Simulation summary

## unimolecular gas-phase decomposition of the rearranged SbS$_{2}$ monocation to SbS + S⁺
ωB97M-V//ωB97X-D3(BJ) results
remark: not checked against measurements
E$_{diss}$ at 0 K: 5.45 eV

## reaction InF$_{2}$Br⁺(g) → InFBr⁺(g) + F(g)
ωB97M-V//ωB97X-D3(BJ) results
remark: not checked against measurements
E$_{diss}$ at 0 K: 1.77 eV

## IrFCl⁻ + F dissociation channel of isolated IrF$_{2}$Cl⁻
ωB97M-V//ωB97X-D3(BJ) results
remark: not checked against measurements; a ground state's spin is unsure
E$_{diss}$ at 0 K: 3.69 eV

## the gas-phase dissociation SnI4⁻ → SnI3⁻ + I
ωB97M-V//ωB97X-D3(BJ) results
remark: not checked against measurements
E$_{diss}$ at 0 K: 1.02 eV

## gas-phase dissociation InCl(NMe2)⁺ (in loosely held pieces) → InCl + NMe2⁺
ωB97M-V//ωB97X-D3(BJ) results
remark: not checked against measurements; a ground state's spin is unsure; the ion is taken intact, though it has a lower isomer
E$_{diss}$ at 0 K: 4.00 eV

## gas-phase dissociation In(allyl)⁻ → In + allyl⁻
ωB97M-V//ωB97X-D3(BJ) results
remark: not checked against measurements
E$_{diss}$ at 0 K: 1.54 eV

## the gas-phase dissociation Ta(NEt)H3⁺ → Ta(NEt)H2 + H⁺
ωB97M-V//ωB97X-D3(BJ) results
remark: not checked against measurements
E$_{diss}$ at 0 K: 7.63 eV

## InCl$_{2}$(AsH$_{3}$)⁺ → Cl⁺ + InCl(AsH$_{3}$) in the gas phase
ωB97M-V//ωB97X-D3(BJ) results
remark: not checked against measurements
E$_{diss}$ at 0 K: 8.04 eV